Simulation summary

formula, symmetry, system, theory, remark, result
"bilayer-stepped 4H-SiC(0001), otherwise H-saturated", -, "reaction NH3(g) → NH2* + H* (dissociative adsorption) at two neighbouring atoms of a step's edge (bare C and bare C), slab model with a 2.62 nm² lateral cell", HSE06-D3(BJ)//r2SCAN+rVV10, not checked against measurements, "ΔE_ads before reaction (negative if bound) -1.40 eV; overall reaction energy, from the separated reactants to the product -2.96 eV"
neutral H atom interacting with a neutral Ge atom in vacuum, -, "lowest potential curve found, separated-atom asymptote set to zero", scalar-relativistic PBE0, not checked against measurements, pair potential V(r) at r = 0.05 Å 6268.6 eV; pair potential V(r) at r = 0.07 Å 3936.4 eV; pair potential V(r) at r = 0.1 Å 2314.4 eV; pair potential V(r) at r = 0.125 Å 1621.0 eV; pair potential V(r) at r = 0.15 Å 1187.0 eV; pair potential V(r) at r = 0.2 Å 685.4 eV
conversion of Ti(CH3CH(CH2)CH3)F3* to TiF3* plus CH3CH(CH2)CH3* on the Al3Ti(110) slab terminated by aluminum, -, -, r2SCAN+rVV10//rev-vdW-DF2, this method puts whole depositions too far uphill; may include the slab's own magnetism, ΔE_rxn (species adsorbed separately) 0.58 eV
amorphous Si3N4 with 4.3 NH2 and 4.3 NH per nm², -, "I atom (in a molecule with no bond to the surface; accepting an H bond from N) of intact adsorbed SiH2I2, coverage 0.86 per nm²", HSE06 ΔSCF on r2SCAN+rVV10 geometries, "not checked against measurements; one small patch, and a learned potential made the glass; the surface is metastable, as it has a lower form; partly dissociated, with a bond stretched by over 18%", ΔEB(I 3d5/2) relative to Si-bonded I in SiH2I2 gas -4.52 eV
the gas-phase ion-pair formation e⁻ + Rh(CO)(N2) → Rh(N2)⁻ + CO⁺ + e⁻, -, -, PBE0-D3(BJ)//ωB97X-D3(BJ), not checked against measurements, reaction threshold energy from thermochemistry at 0 K 15.29 eV
otherwise H-covered Si(110), -, "band of the Si-H stretch of SiH bonded to three Si (4 modes per cell) at the reacting site after the step SiHCl3(g) → SiCl3* + H* (at two bonded surface atoms (bare Si and bare Si)), 1.3 nm² cell", DFT (PBEsol), the product may have lower forms, ω_harm (intensity-weighted mean) 2103 cm⁻¹
methyl-terminated OSG (SiCOH) with Me/Si ≈ 0.67 (Si27C18O45H54 cell), -, "reaction Si-O + HF → Si-F + H-O of one molecule with one Si-O bond, at one 1.64 Å bond picked for a low product, with the attacked Si bonded to 3 O and 1 C, and the leaving O to 2 Si at an angle of 134° to the bond, at the transition state", r2SCAN+rVV10, the glass is a bond-switching model, imaginary vibrational frequency with the remaining glass atoms frozen 314 cm⁻¹; Si–O distance for the scissile bond (attacked to departing atom) 1.80 angstrom; distance between the attacked Si and the F of the molecule 2.02 angstrom; distance d(F–H) between the molecule's F and the H being transferred 1.27 angstrom; distance of the transferred hydrogen atom from the leaving oxygen atom 1.10 angstrom
"Si0.5Ge0.5(100)-(2×1), with one F on each dimer atom", -, "etch step (*Si)SiF3 + HF(g) → *SiH + SiF4(g) (HF breaking the last Si-Si back bond; once the site has reacted with 2 F2), at a site where one Si atom starts bonded to F at 1.56, F at 1.59, F at 1.60, Si at 2.34 Å, 1.22 nm² cell", rev-vdW-DF2//r2SCAN+rVV10, not checked against measurements; one random arrangement of the alloy, "adsorption energy of the reactant in the initial state, negative when bound -0.43 eV; ΔEr from isolated reactants to desorbed products -1.33 eV"
orthorhombic C2 Re1 Y2, "Pnma, #62", "crystal structure from r2SCAN, cell edges b, a, c in order of increasing length", LAK, -, G/A (ballistic) across (001) 0.234 ×10¹⁵ S/m²; G/A (ballistic) across (100) 0.341 ×10¹⁵ S/m²; G/A (ballistic) across (010) 0.248 ×10¹⁵ S/m²; G/A (ballistic) across (110) 0.312 ×10¹⁵ S/m²; G/A (ballistic) across (101) 0.303 ×10¹⁵ S/m²; G/A (ballistic) across (011) 0.274 ×10¹⁵ S/m²
non-crystalline HfO2 with 6.7 surface OH groups per square nanometer, -, "reaction [C2H5S]* + Hf(NMe2)4 → NMe2* + [C2H5S]Hf(NMe2)3 (Hf(NMe2)4 = tetrakis(dimethylamido)hafnium) at a full inhibitor layer of ethanethiol (bound by EtSH + OH* → C2H5S* + H2O; 3.3 per nm²), less one molecule per cell,, 1.19 nm² of surface per supercell", rev-vdW-DF2//r2SCAN+rVV10, not checked against measurements; in the adsorbed product the ligand only bridges to the surface; one patch of a glass that a learned potential made, energy change of reaction from isolated reactants to adsorbed products -0.81 eV
pyridine adsorbed on bare Cu2O(111), -, associative (non-dissociative) adsorption at 0.81 nm⁻², r2SCAN+rVV10, -, surface deformation energy 0.49 eV; ΔE_def of the adsorbate 0.03 eV; interaction energy between the deformed adsorbate and the deformed surface -2.34 eV; Ec^nl contribution to E_ads -0.31 eV
"HfO2:(In,Nb) in the polar Pca2₁ phase, on 6.25% and 6.25% of cation sites respectively", -, "0 GPa, Hf28In2Nb2O64 quasirandom supercell, single configuration, single domain, 1-axis on the long axis, 3-axis on the polarization vector as defined from cubic fluorite", HSE06 hybrid DFT, not checked against measurements, e33 -1.38 C/m2; e31 -2.35 C/m2; e32 -1.51 C/m2; e15 -0.37 C/m2; e24 0.57 C/m2